DFT results

[r2SCAN+rVV10 with independent particles and HSE06's gap, where absorption reaches 1 per μm] CdClHO in R3m, #160, gap: HSE06, wavelength: 589, thickness: 500 (remark: by direct transitions alone, 0.58 eV above the indirect gap): photon energy at which the absorption coefficient reaches 1 μm⁻¹ = 4.60 eV
[r2SCAN] N₂SiSr in C2/c, #15: net magnetization = 0.00 μ_B/atom
[r2SCAN+rVV10] GePdTe₃ in R3̄m, #166: V/N = 25.9 Å³ per atom
[the study of doping limits (r2SCAN+rVV10, against HSE06's band edges)] ordered Sn₀.₅Si₀.₅Se₂ in I4̄, #82: VBM-referenced Fermi energy at the hole-doping limit = -0.03 eV